Simulation summary

gaseous MoCpCl(CO)3⁻, doublet, anion of: tricarbonylchloro(cyclopentadienyl)molybdenum | ωB97X-D3(BJ) | largest C-Mo-Cl angle 148 degrees | smallest C-Mo-Cp angle 111 degrees | largest C-Mo-Cp angle 131 degrees | Cl-Mo-Cp angle 101 degrees